We ran r²SCAN+rVV10 on MgSbS2Cl (space group C2/m) and found that its electron mass parallel to the b-axis is 0.20 m0, its electron effective mass m_e* at 18° from c is 0.95 m0 and its electron mass in a direction 18° away from the perpendicular to the b–c plane is 4.7 m0.

We ran r²SCAN+rVV10 on monoclinic Sr2Se3 (space group C2/c, No. 15) and found that its electron mass in a direction 20° away from the perpendicular to the b–c plane is 0.19 m0, its electron effective mass m_e* at 20° from c is 4.8 m0 and its electron mass parallel to the b-axis is 8.4 m0.

We ran r²SCAN on orthorhombic CaEu4F10 (space group Immm, No. 71) and found that its electron m* (∥ a) is 0.52 m0, its electron mass parallel to the b-axis is 0.53 m0 and its conduction-band effective mass along c is 0.55 m0.

We ran r²SCAN on townendite (Na8ZrSi6O18) and found that its electron effective mass in the ab plane is 0.57 m0 and its conduction-band effective mass along c is 0.50 m0.

We ran r²SCAN on orthorhombic TlAg2PdF8 (space group Cmmm, No. 65) and found that its electron m* (∥ a) is 0.46 m0, its conduction-band effective mass along c is 6.5 m0 and its electron mass parallel to the b-axis is 11 m0.

When rhombohedral potassium bromate (space group R3m, No. 160) is calculated with r²SCAN, the electron effective mass in the ab plane is 0.80 m0 and the conduction-band effective mass along c is 0.75 m0.

When triclinic C14H28N2O8 (space group P-1, No. 2) is calculated with r²SCAN+rVV10, the electron mass in a direction 6° away from the perpendicular to the b–c plane is 2.2 m0, the electron effective mass m_e* at 4° from c is 3.0 m0 and the effective mass of electrons normal to the (010) plane is 21 m0.

When KMnPaO5 (space group C2/c) is calculated with r²SCAN+U, the electron mass in a direction 20° away from the perpendicular to the b–c plane is 2.0 m0, the electron mass parallel to the b-axis is 8.8 m0 and the electron effective mass m_e* at 20° from c is 11 m0.